Pca2_1 ZrO<sub>2</sub> (001) slab in vacuum (6 cation layers), polar axis c, 1×2 cell, with 2 × (OH⁻ added on the positive face and H⁺ added on the negative face), doped with 1 Ti for Zr per 53 Å² cell, dopants in the outermost cation layer at the polarization's negative face
functional: PBEsol on r2SCAN+rVV10 geometries
remark: the same calculation in r2SCAN+rVV10 missed its lab check
segregation energy, E(Ti at this site) − E(Ti at film center): -0.579 eV per Ti

free-standing (101) slab of tetragonal (P42/nmc) Hf<sub>0.5</sub>Zr<sub>0.5</sub>O<sub>2</sub> with 6 cation layers, indexed on a 3.6 × 3.6 × 5.2 Å cell, Hf and Zr in alternate planes, bare, doped with 1 Ti for Hf per 45 Å² cell, dopants in the outermost cation layer
functional: LDA on r2SCAN+rVV10 geometries
remark: the same calculation in r2SCAN+rVV10 missed its lab check; the doped film is only metastable
segregation energy, E(Ti at this site) − E(Ti at film center): 0.186 eV per Ti

Pca2_1 HfO<sub>2</sub> (001) slab in vacuum (6 cation layers), polar axis c, 1×2 cell, with 2 × (OH⁻ added on the positive face and H⁺ added on the negative face), doped with 1 Ti for Hf per 52 Å² cell, dopants in the outermost cation layer at the polarization's negative face
functional: r2SCAN+rVV10
remark: this method missed its lab check
segregation energy, E(Ti at this site) − E(Ti at film center): -0.630 eV per Ti